InS (Pnnm, #58), input structure in space group 58, Pnnm by HSE06@PBE → theoretical band gap 2.14 eV; vs experimental value: band gap = 2.07 eV (β, orthorhombic, indirect)
WReS4, two-dimensional (2D) nanosheet, uniaxial ΔL/L0 = -2% along the in-plane direction orthogonal to a shortest lattice vector by DFT (r2SCAN) → work function 4.34 eV
InGaAsSb (Pmm2, #25), +1.2% axial strain in the [100] direction by DFT (PBE) → energy relative to the unstrained cell 0.859 meV/atom, uniaxial stress, positive in tension 0.789 GPa
CaMn2Se3 (P-3m1) by PBE+D2 (remark: not the ground state) → net moment 1.63 μB/atom
wurtzite BSb by DFT (PBE) → volume 18.4 Å³/atom
LiTaS3 (R3c) by DFT (r2SCAN) (remark: doubtful) → static permittivity 74.3
NiSi (F-43m), at 12 GPa by MS2 → density of states within about 0.2 eV of the Fermi level 0.436 states/eV per atom, mean Fermi velocity 9.119 10⁵ m/s
zinc-blende SiGe (F-43m), +0.8% biaxial strain in the (001) plane by GFN1-xTB (tight binding) → volume 23.3 Å³/atom